Simulation summary

- monoclinic TaCrMg2O6 in P21/m: r2SCAN+U and HSE06 (remark: has imaginary modes) high-frequency relative permittivity 4.32, optical index n 2.08, birefringence 0.025, R (below Eg) 0.123, electronic polarizability 12.8 Å³ per formula unit, frequency of the highest polar LO mode 822 cm-1
- orthorhombic IrNa3H6 in Pnma: r2SCAN high-frequency relative permittivity 3.14, ionic part of the relative permittivity 4.48, optical index n 1.77, birefringence 0.031, R (below Eg) 0.078, electronic polarizability 11.5 Å³ per formula unit
- orthorhombic LaBO3: HSE06 high-frequency relative permittivity 3.40, optical index n 1.84, birefringence 0.095, R (below Eg) 0.088, electronic polarizability 6.58 Å³ per formula unit [measured: refractive index = 1.856 (at 589 nm, middle principal value)]
- rhombohedral W3Lu2Ba6O18 in R-3m: HSE06 high-frequency relative permittivity 4.17, optical index n 2.04, birefringence 0.050, R (below Eg) 0.117, electronic polarizability 51.8 Å³ per formula unit
- tetragonal MnCs3Cl5 in I4/mcm: HSE06 high-frequency relative permittivity 2.58, optical index n 1.61, birefringence 0.002, R (below Eg) 0.054, electronic polarizability 25.1 Å³ per formula unit
- monoclinic Au2NiGeO4 in P2/m: HSE06 high-frequency relative permittivity 7.03, optical index n 2.65, birefringence 0.442, R (below Eg) 0.205, electronic polarizability 15.2 Å³ per formula unit
- orthorhombic TiCrZnS4 in Imma: HSE06 high-frequency relative permittivity 7.56, optical index n 2.75, birefringence 0.042, R (below Eg) 0.218, electronic polarizability 21.1 Å³ per formula unit
- rhombohedral ZnHgSeS in R3m: r2SCAN and r2SCAN+rVV10 high-frequency relative permittivity 7.93, ionic part of the relative permittivity 6.22, optical index n 2.82, birefringence 0.062, R (below Eg) 0.227, electronic polarizability 15.9 Å³ per formula unit
- orthorhombic Ba2CoSe2O6Cl2 in Pnnm: HSE06 high-frequency relative permittivity 3.28, optical index n 1.81, birefringence 0.078, R (below Eg) 0.083, electronic polarizability 23.9 Å³ per formula unit
- tetragonal HfSr2O4 in I41/acd: HSE06 high-frequency relative permittivity 3.60, optical index n 1.90, birefringence 0.015, R (below Eg) 0.096, electronic polarizability 11.7 Å³ per formula unit
- rhombohedral BaMn3C4O12 in R32: r2SCAN+U and HSE06 (remark: has imaginary modes) high-frequency relative permittivity 2.89, optical index n 1.70, birefringence 0.180, R (below Eg) 0.067, electronic polarizability 21.8 Å³ per formula unit, frequency of the highest polar LO mode 1595 cm-1
- K3(CO3)F in R-3c: HSE06 high-frequency relative permittivity 2.15, optical index n 1.47, birefringence 0.084, R (below Eg) 0.036, electronic polarizability 8.48 Å³ per formula unit
- trigonal TiHf2Ba3O9 in P-3m1: r2SCAN high-frequency relative permittivity 4.79, ionic part of the relative permittivity 59.1, optical index n 2.19, birefringence 0.004, R (below Eg) 0.139, electronic polarizability 27.8 Å³ per formula unit
- monoclinic Y4Te2SeS4 in C2/m: r2SCAN and r2SCAN+rVV10 high-frequency relative permittivity 6.97, ionic part of the relative permittivity 8.62, optical index n 2.64, birefringence 0.164, R (below Eg) 0.203, electronic polarizability 46.3 Å³ per formula unit
- monoclinic W2Rb2O7 in P21/c: r2SCAN high-frequency relative permittivity 3.73, ionic part of the relative permittivity 10.2, optical index n 1.93, birefringence 0.242, R (below Eg) 0.101, electronic polarizability 19.4 Å³ per formula unit
- triclinic Lu2CuS2O14Te2 in P-1: HSE06 high-frequency relative permittivity 3.14, optical index n 1.77, birefringence 0.137, R (below Eg) 0.078, electronic polarizability 29.3 Å³ per formula unit
- half-Heusler BiNiY: HSE06 high-frequency relative permittivity 17.5, optical index n 4.19, birefringence 0.000, R (below Eg) 0.377, electronic polarizability 13.6 Å³ per formula unit
- cubic In2Si2O7 in Fd-3m: HSE06 high-frequency relative permittivity 3.76, optical index n 1.94, birefringence 0.000, R (below Eg) 0.102, electronic polarizability 12.0 Å³ per formula unit
- trigonal TcCs2F6 in P-3m1: HSE06 high-frequency relative permittivity 2.33, optical index n 1.53, birefringence 0.030, R (below Eg) 0.043, electronic polarizability 12.4 Å³ per formula unit
- monoclinic V2HfO6 in C2/m: HSE06 high-frequency relative permittivity 4.09, optical index n 2.02, birefringence 0.134, R (below Eg) 0.114, electronic polarizability 14.8 Å³ per formula unit
- MnP2O7 in P-1: HSE06 high-frequency relative permittivity 3.64, optical index n 1.91, birefringence 0.166, R (below Eg) 0.098, electronic polarizability 13.2 Å³ per formula unit
- SrGaSbO5 in C2/c: HSE06 high-frequency relative permittivity 3.36, optical index n 1.83, birefringence 0.045, R (below Eg) 0.086, electronic polarizability 11.3 Å³ per formula unit
- orthorhombic CdRbBr3 in Pnma: HSE06 high-frequency relative permittivity 3.36, optical index n 1.83, birefringence 0.047, R (below Eg) 0.086, electronic polarizability 16.2 Å³ per formula unit
- O1-NiO2 in P-3m1: r2SCAN+U and r2SCAN+U+rVV10 high-frequency relative permittivity 9.81, ionic part of the relative permittivity 2.98, optical index n 3.13, birefringence 1.509, R (below Eg) 0.266, electronic polarizability 5.15 Å³ per formula unit